According to GGA-PBEsol, hexagonal Ni6CoPt (#187) has an E_mix (ref. Ni3Pt and Ni3Co, both P63/mmc) of 14.4 meV/atom, a Poisson's ratio (Voigt–Reuss–Hill average) of 0.337, a speed of sound (longitudinal, polycrystalline) of 5.562 km/s, a transverse acoustic velocity vT in polycrystalline form of 2.755 km/s and a ΘD (elastic) of 412.7 K.